{"formula": "o-hafnium dioxide", "sg": "No. 29", "case": "tantalum substitutional on hafnium, charge 0, spin 1/2, about C1 symmetry, nucleus: Ta with 7 O at 2.02 to 2.25 Å, part of the defect and with the most spin", "xc": "hybrid DFT (HSE06)", "remark": "transition-metal guests' couplings missed their lab check; much of the isotropic part may be the PAW potential's error; the PAW potential made test molecules' isotropic parts too large; the electron may be partly the host's own; the orbital term is left out, and may be large; the isotropic part lacks core polarization; in a test radical the isotropic part was over 25% off the all-electron value", "¹⁸¹Ta isotropic hyperfine constant a [MHz]": -477}